Computed values

InGaO3 [R32, No. 155] | r²SCAN (remark: doubtful) | reciprocal of the direction-averaged inverse hole effective mass 1.997 m_0
Ni3Sn2Sb2 (001) surface [C2/m, No. 12], 15.1 Å thick | r²SCAN (remark: doubtful: it includes the strain energy of another functional's geometry) | γ_surf 0.71 J/m^2
cotunnite-type calcium dihydride (010) surface, 5.3 Å thick | HSE06 | calculated band gap 3.94 eV
Mn2ZnAl (110) surface [P4/mmm, No. 123], 7.7 Å thick | LDA | mean density of states in a window of roughly ±0.2 eV centred on EF 0.865 states/eV per atom | spin polarization near EF -36.45 % | maximum spin magnetic moment on a single atom 3.395 μ_B
titanium(II) selenide (001) surface [Pnma, No. 62], 15.7 Å thick | PBE | γ_surf 1.06 J/m^2
copper monoxide [P42/mmc, No. 131], neutral vacancy on the oxygen sublattice, O-rich limit, 32-atom supercell | PBE | formation energy 1.88 eV
Zr2Ir [I4/mcm, No. 140] | r²SCAN | mean density of states in a window of roughly ±0.2 eV centred on EF 1.080 states/eV per atom
NiCuAl3 [P-3m1, No. 164] | SevenNet-l3i5 (machine-learned potential) | compression modulus 131 GPa
Ga2SiO5 [Pnma, No. 62], neutral vacancy on the gallium sublattice (6-fold site), 32-atom host supercell, chemical potentials taken from the elemental phases | PBE | formation energy 9.78 eV
cubic SrTiO3 [Pm-3m], neutral Sr-on-Ti antisite, 40-atom cell | PBE | average outward movement of the atoms coordinating the defect site 0.175 Å | maximum host-atom displacement Δr_max 0.175 Å
Au2Cu [P-3m1, No. 164], neutral nitrogen interstitial, Au-rich limit, 27-atom supercell | PBEsol (remark: doubtful: it includes the strain energy of another functional's geometry) | formation energy 1.78 eV
In2GaN3 (100) surface [Cmc21, No. 36], 10.4 Å thick | PBE | EA 4.66 eV